{"formula": "Sr3Zr2RuO9", "sg": "P4/mmm, tetragonal", "xc": "r2SCAN", "lattice parameter a [Å]": 4.085, "lattice constant c [Å]": 12.23}
{"formula": "scheelite-type YVO4", "case": "Pb-on-Y substitution (Pb_Y), substitution level 1/8", "xc": "PBEsol", "lattice parameter a [Å]": 5.014, "lattice constant c [Å]": 11.19, "average of the 8 shortest interatomic distances from the doping site [Å]": 2.422, "relative change in volume per atom [%]": 0.905}
{"formula": "Mg2YBiO6", "sg": "R3, rhombohedral", "case": "Sn-on-Bi substitution (Sn_Bi), substitution level 1/4", "xc": "r2SCAN", "lattice parameter a [Å]": 5.391, "lattice constant c [Å]": 14.43, "average of the 6 shortest interatomic distances from the doping site [Å]": 2.089, "relative change in volume per atom [%]": -0.667}
{"formula": "AuSnSb", "sg": "P2_13, cubic", "case": "Se-on-Sb substitution (Se_Sb), substitution level 1/8", "xc": "r2SCAN", "lattice parameter a [Å]": 6.675, "average of the 4 shortest interatomic distances from the doping site [Å]": 2.761, "relative change in volume per atom [%]": -0.585}
{"formula": "Ga3AlN3As", "sg": "Cm", "case": "Cd substituting for Al (site 1 of 2), 1 in 4", "xc": "r2SCAN", "lattice parameter a [Å]": 23.01, "b lattice parameter [Å]": 3.322, "lattice constant c [Å]": 5.898, "average of the 4 shortest interatomic distances from the doping site [Å]": 2.241, "relative change in volume per atom [%]": 1.641}
{"formula": "Sn2Si6C7Ge", "sg": "Cm", "case": "As substituting for C (site 2 of 7), 1 in 14", "xc": "r2SCAN", "lattice parameter a [Å]": 22.80, "b lattice parameter [Å]": 3.308, "lattice constant c [Å]": 5.878, "average of the 4 shortest interatomic distances from the doping site [Å]": 2.359, "relative change in volume per atom [%]": 4.712}
{"formula": "TaSi2", "sg": "P3_112, trigonal", "case": "Pd-on-Ta substitution (Pd_Ta), substitution level 1/9", "xc": "r2SCAN", "lattice parameter a [Å]": 4.747, "lattice constant c [Å]": 6.609, "average of the 10 shortest interatomic distances from the doping site [Å]": 2.722, "relative change in volume per atom [%]": -0.312}
{"formula": "MgZn5SSe5", "sg": "Pm, monoclinic", "xc": "PBEsol", "lattice parameter a [Å]": 6.913, "b lattice parameter [Å]": 3.979, "lattice constant c [Å]": 9.763}
{"formula": "SrMg2Sn4", "sg": "P-1, triclinic", "xc": "r2SCAN", "lattice parameter a [Å]": 6.502, "b lattice parameter [Å]": 6.927, "lattice constant c [Å]": 9.152}
{"formula": "AuInBi", "sg": "R-3m, rhombohedral", "xc": "PBEsol", "lattice parameter a [Å]": 4.562, "lattice constant c [Å]": 25.63, "crystal density [g/cc]": 11.23, "mean NN distance [Å]": 2.821, "min. internuclear distance [Å]": 2.761}
{"formula": "CsInBr3", "sg": "P-1", "xc": "r2SCAN", "lattice parameter a [Å]": 6.216, "b lattice parameter [Å]": 8.065, "lattice constant c [Å]": 9.377, "crystal density [g/cc]": 3.705, "mean NN distance [Å]": 2.804, "min. internuclear distance [Å]": 2.584}
{"formula": "Zn2Si2As3Sb", "sg": "C2, monoclinic", "case": "Ge-on-Sb substitution (Ge_Sb), substitution level 1/4", "xc": "r2SCAN", "lattice parameter a [Å]": 12.47, "b lattice parameter [Å]": 5.684, "lattice constant c [Å]": 5.693, "average of the 4 shortest interatomic distances from the doping site [Å]": 2.416, "relative change in volume per atom [%]": -1.436}
{"formula": "Mn2FeCo2Ni7", "sg": "P4mm, tetragonal", "xc": "PBEsol", "lattice parameter a [Å]": 3.494, "lattice constant c [Å]": 10.48}
{"formula": "Pt5S4Se3Te3", "sg": "P1, triclinic", "case": "As-on-S substitution (As_S) (site 4 of 4), substitution level 1/8", "xc": "r2SCAN+D3(BJ)", "lattice parameter a [Å]": 3.763, "b lattice parameter [Å]": 6.381, "lattice constant c [Å]": 14.01, "average of the 3 shortest interatomic distances from the doping site [Å]": 2.537, "relative change in volume per atom [%]": -0.638}
{"formula": "Chevrel-phase Mo3Te4", "case": "Au-on-Mo substitution (Au_Mo), substitution level 1/12", "xc": "r2SCAN", "lattice parameter a [Å]": 10.51, "lattice constant c [Å]": 11.72, "average of the 9 shortest interatomic distances from the doping site [Å]": 2.869, "relative change in volume per atom [%]": -0.858}
{"formula": "La2W2O9", "sg": "P-1", "case": "Cd substituting for La (site 2 of 2), 1 in 4", "xc": "r2SCAN", "lattice parameter a [Å]": 6.993, "b lattice parameter [Å]": 7.281, "lattice constant c [Å]": 7.315, "average of the 9 shortest interatomic distances from the doping site [Å]": 2.610, "relative change in volume per atom [%]": -0.549}